DFT results

SiH3Cl adsorbed on Si(100)-(2×1), with one OH and one H on each dimer, and every OH on the same side of the row, coverage 0.85 per nm², intact
functional: r²SCAN+rVV10
length of the shortest O-H···Cl H-bond, measured from the surface H atom to the acceptor: 2.31 angstrom
largest-magnitude change in Si-Cl bond length on adsorption (signed): 0.026 angstrom
largest-magnitude change in Si-H bond length on adsorption (signed): -0.004 angstrom

amorphous HfO$_2$ with 6.7 OH/nm², H2O adsorbed on a full inhibitor layer of (dimethylamino)trimethylsilane (bound by SiMe3(NMe2) + H* → SiC3H9* + C2H7N; 2.5 per nm²), A = 1.19 nm² per cell
functional: HSE06-D3(BJ)//r²SCAN+rVV10
remark: r2SCAN+rVV10 missed its lab check on layers' densities and losses; one patch of a glass that a learned potential made
molecular adsorption energy (negative if bound): -0.88 eV

InGaZnO4 [P2/m], W on In's site next to a vacancy of In, Ga and Zn ordered in rows, charge +2, spin 1, on the In site with 6 O at a mean 2.19 Å and the In site with 6 O at a mean 2.19 Å, about C2 symmetry, nucleus: In with 6 O at 2.11 to 2.22 Å, 2.22 Å from the atom with the most spin, mean of 2 alike
functional: HSE06 hybrid DFT
remark: the isotropic part lacks core polarization
¹¹⁵In hyperfine A-tensor eigenvalue with the smallest absolute value: -39.7 MHz
¹¹⁵In A-tensor principal component (middle in magnitude): -40.7 MHz
A(¹¹⁵In) principal value (largest in magnitude): -43.5 MHz

scission of the Si-N bond of Si(NH$_2$)$_3$-NH$_2$ (a Si3N4 model cluster) by H$_2$PO$_4$⁻ in aqueous solution, 3 added explicit waters, c(etchant) = 1 mol/L, associative path instead of the lowest path located
functional: LC-ωPBE-D3(BJ)/SMD//B3LYP-D4
remark: this method missed its lab check; ωB97M-V's Si-N barriers are far below those from measured etch rates
effective activation Gibbs energy at 25 °C (maximum rise above the lowest preceding minimum, reactants included): 37.6 kJ mol⁻¹

K_i in amorphous MgSiO$_3$, q = +1, E$_F$ = E$_g$/2 above the VBM, average of the lowest-energy sites of all cells
functional: HSE06 on r²SCAN geometries
remark: not checked against measurements; a learned potential made the glass; the glass settled further in some cells
solution energy (atomic K reference): -3.15 eV

amorphous indium gallium zinc oxide with an atomic ratio of In:Ga:Zn = 1:3:6, Ga atom (bonded to 4 O; 3.18 Å from the defect) at interstitial H (charge +1; as a hydroxyl; nearest metals Ga at 2.4 Å, Zn at 2.4 Å, Zn at 2.6 Å, Ga at 3.2 Å and Zn at 3.4 Å)
functional: HSE06 on r²SCAN geometries
remark: such values missed their lab check; a learned potential made the glass
C_Q (e²qQ/h) of ⁷¹Ga: 14.2 MHz

atomic H adsorbed on bare zinc-blende ZnS(110), θ = 0.82 nm⁻²
functional: ωB97M-V//r²SCAN+rVV10
remark: the same calculation in r2SCAN+rVV10 missed its lab check; a bond of the surface opens
E$_{slab}$+ads − E$_{slab}$ − E$_{ads}$,free: -0.58 eV
E(adsorbate/surface) − E(surface) − ½E(H$_2$): 1.78 eV

the gas-phase ion-pair formation e⁻ + Ru(Me-amd)2(CO)2 → Ru(Me-amd)2(CO)⁻ (rearranged) + CO⁺ + e⁻, Me-amd: N,N'-dimethylacetamidinato
functional: B2GP-PLYP-D3(BJ)//ωB97X-D3(BJ)
remark: not checked against measurements
thermodynamic threshold (T = 0 K): 15.03 eV

Ag substituting for one Al atom in the first layer of the Al(111) surface
functional: r²SCAN+rVV10 on rescaled rev-vdW-DF2 geometries
remark: the same calculation in rev-vdW-DF2 missed its lab check on pure metals
substitution energy E$_{sub}$ (Ag on the Al site, elemental solid reference states): -0.01 eV
seg. energy (ref. like site at depth 4.7 Å, negative favors this site): -0.32 eV

Me-amd adsorbed on Ru(10-15), Me-amd: N,N'-dimethylacetamidinate
functional: RPBE//rev-vdW-DF2
remark: the same calculation in rev-vdW-DF2 missed its lab check
formation energy (gas-phase references: CH$_4$, NH$_3$, H$_2$): 4.03 eV

amorphous H$_{12}$Si$_{108}$ (a-Si:H, 10 at.% H), reaction Si-Si + HF → Si-F + H-Si of one molecule with one Si-Si bond, one typical bond, r = 2.37 Å, CN = 4 for the attacked Si and 4 for the leaving Si, all neighbors Si, leaving-atom angles to the bond 90°/96°/116°
functional: r²SCAN+rVV10
remark: a learned potential made the glass; some cells of the glass have a lower form; the highest of 2 saddles
transition-state ΔZPE with respect to the free molecule and the bare glass: -0.10 eV

non-crystalline In-Ga oxide of metal composition In:Ga = 1:1, In atom (bonded to 6 O at 2.02 to 2.61 Å), defect-free, melt-quenched sample 3
functional: r2SCAN meta-GGA
remark: such values missed their lab check, which had only other elements; a learned potential made the glass
¹¹⁵In quadrupolar coupling constant C_Q: -320 MHz
EFG asymmetry parameter η: 0.75